Simulation summary

When an O atom (bonded to 3 In and 1 Zn at 2.01 to 2.26 Å) in amorphous In-Ga-Zn-O (In:Ga:Zn = 2:1:3) (defect-free, quenched sample 3) is calculated with LAK on r2SCAN geometries (remark: such values missed their lab check; a learned potential made the glass), the quadrupole coupling C_Q of ¹⁷O is 2.08 MHz.
When Al migration along the hcp Ru (11-21)[1-100] symmetric tilt GB is calculated with DFT (PBEsol) (remark: the same calculation in r2SCAN missed its lab check), the activation energy including any defect formation (along [1-100]) is 3.40 eV, the activation energy including any defect formation (along [11-2-6]) is 3.40 eV, the activation energy in the easiest direction minus the bulk's is -1.64 eV and the activation energy in the easiest direction minus the bulk's, plus the segregation energy is -2.24 eV.
We ran RPBE//rev-vdW-DF2 on the reaction Al(iPr-amd)(CH3)* → Al(iPr-amd)* + CH3* on Al-terminated Ni2Al3(10-11) (iPr-amd: N,N'-diisopropylacetamidinate) (remark: a much lower path may exist; the top lies below the separated reactants or products) and found that its activation barrier from the adsorbed reactant is 0.28 eV.
When a bilayer of GaSe-type In2SeTe (Se-In-In-Te from the bottom) in AbbA BccB stacking (sites lettered from the bottom, anions in capitals) is calculated with rev-vdW-DF2 with spin-orbit coupling (remark: not checked against measurements), the valence band maximum relative to the vacuum above (at Γ) is -5.030 eV, the share of the valence band maximum on layer 1 from the bottom is 99 %, the share of the valence band maximum on layer 2 from the bottom is 1 %, the conduction band minimum relative to the vacuum above (at Γ) is -4.522 eV, the share of the conduction band minimum on layer 1 from the bottom is 36 % and the share of the conduction band minimum on layer 2 from the bottom is 64 %.